Computed values

r2SCAN run on GaZrN2 [C2/m] finished: density of states N(E) averaged over approximately E_F ± 0.4 eV = 0.238 states/eV per atom